Calculated properties

Within r²SCAN, Ca$_3$Pd$_2$Au$_4$ (C2/m, monoclinic) is found to have a unscreened plasma energy of free electrons of 4.49 eV, a least unscreened plasma energy over polarisations of 3.03 eV, a lowest plasmon of 9.50 eV, a plasmonic quality −ε1/ε2 at 633 nm of 0.37, a sunlight absorbed by an opaque piece of 39 % and a daylight through a 10 nm film of 39 %.
LaIrAl$_5$ (P4/mmm, tetragonal) was studied in r²SCAN, where its energy of formation equals -0.6 eV per atom.
Within r²SCAN, NbFe$_2$Pt$_8$ (C2/m, monoclinic) is found to have a states at the Fermi level per eV per atom of its element (Nb 4d) of 0.80, a states at the Fermi level per eV per atom of its element (Fe 3d) of 0.60 and a states at the Fermi level per eV per atom of its element (Pt 5d) of 0.52.
Within r²SCAN with spin–orbit coupling, RbMg$_4$As$_2$P (P4/mmm, tetragonal) is found to have a valence spin splitting of 0.00 meV, a valence spin splitting coefficient α of 0.00 eV Å, a conduction spin splitting of 0.00 meV and a conduction spin splitting coefficient α of 0.00 eV Å.